Simulation summary

PET-OMAD-S (machine-learned potential) gives a two-dimensional crystal of Sn2ZnO3 (+2% biaxial strain in its plane) a lowest optical-branch frequency at the BZ center (negative for an imaginary mode) of 37.06 cm^-1. PET-OMAD-S (machine-learned potential) gives Hg2HfSe4 (I-4) a lowest optical-branch frequency at the BZ center (negative for an imaginary mode) of 28.88 cm^-1. EAM (force field) predicts that Zr3Ag (Pm-3m) has a lowest optical-branch frequency at the BZ center (negative for an imaginary mode) of 119.4 cm^-1. DFT (r2SCAN) gives PbZr3O4F6 (Fm-3m) (at 12 GPa) a lowest optical-branch frequency at the BZ center (negative for an imaginary mode) of 71.48 cm^-1. MACE-MPA-0+D3(BJ) (machine-learned potential) gives La5LuO9 (P3m1) a lowest optical-branch frequency at the BZ center (negative for an imaginary mode) of 42.95 cm^-1. PET-OMat-S (machine-learned potential) gives Cu2CoAuP2 (Pmn21) a lowest optical-branch frequency at the BZ center (negative for an imaginary mode) of 31.30 cm^-1. PBE+D3(BJ) gives PAsO4 (Pnma) (-2.4% biaxial strain in the (001) plane) (remark: doubtful) a lowest optical-branch frequency at the BZ center (negative for an imaginary mode) of 15.17 cm^-1. DFT (PBE) predicts that Cd2SeTe (R3m) (-1.2% biaxial strain in the (0001) plane) has a lowest optical-branch frequency at the BZ center (negative for an imaginary mode) of 30.81 cm^-1. DFT (PBE) gives Cs2NaCl3 (P-3m1) (remark: doubtful) a lowest optical-branch frequency at the BZ center (negative for an imaginary mode) of 39.91 cm^-1. DFT (PBE) gives Ga2AlP3 (P3m1) a lowest optical-branch frequency at the BZ center (negative for an imaginary mode) of 72.10 cm^-1 and an average high-frequency dielectric constant of 9.758. DFT (LDA) predicts that SnGeS2 (Cm) (remark: doubtful) has a lowest optical-branch frequency at the BZ center (negative for an imaginary mode) of 52.36 cm^-1. PET-OMat-S (machine-learned potential) gives Hf2Zr3NbN6 (P3m1) a lowest optical-branch frequency at the BZ center (negative for an imaginary mode) of 61.21 cm^-1. SevenNet-l3i5 (machine-learned potential) gives EuGaAl3 (I-4m2) a lowest optical-branch frequency at the BZ center (negative for an imaginary mode) of -38.27 cm^-1. DFT (LDA) gives tetragonal silicon disulfide a lowest optical-branch frequency at the BZ center (negative for an imaginary mode) of 119.4 cm^-1, an average high-frequency dielectric constant of 5.768, a long-wavelength index of refraction (isotropic average) of 2.402 and a refractive index difference ne − no of 0.031. DFT (PBE) predicts that TiNbAl6 (Cmmm) (-0.5% uniaxial strain along [100]) has a lowest optical-branch frequency at the BZ center (negative for an imaginary mode) of 159.7 cm^-1. MACE-MPA-0 (machine-learned potential) predicts that AgH (silver hydride) (P63mc) has a lowest optical-branch frequency at the BZ center (negative for an imaginary mode) of 59.77 cm^-1. DFT (PBEsol) gives fluorite-type platinum dialuminide (Fm-3m) a lowest optical-branch frequency at the BZ center (negative for an imaginary mode) of 239.5 cm^-1. SevenNet-l3i5 (machine-learned potential) gives La2YAlO6 (P3m1) a lowest optical-branch frequency at the BZ center (negative for an imaginary mode) of -123.2 cm^-1. DFT (PBEsol) gives SiGe (P3m1) (at 4 GPa) a lowest optical-branch frequency at the BZ center (negative for an imaginary mode) of 50.12 cm^-1. PET-OMat-S (machine-learned potential) predicts that CuPt-ordered GaAlAs2 (+3% uniaxial strain along [1-100]) has a lowest optical-branch frequency at the BZ center (negative for an imaginary mode) of 64.20 cm^-1. PBE+D3(BJ) predicts that WSSe (P-3m1) has a lowest optical-branch frequency at the BZ center (negative for an imaginary mode) of 27.78 cm^-1. PET-OMat-S (machine-learned potential) gives t-zirconia (+1.5% shear strain between [001] and [100]) a lowest optical-branch frequency at the BZ center (negative for an imaginary mode) of 91.58 cm^-1. Tersoff (force field) predicts that SiGe7 (Amm2) (+2% uniaxial strain along [010]) has a lowest optical-branch frequency at the BZ center (negative for an imaginary mode) of 109.5 cm^-1. PET-OMAD-S (machine-learned potential) predicts that Hg2SSe (P3m1) has a lowest optical-branch frequency at the BZ center (negative for an imaginary mode) of 19.63 cm^-1.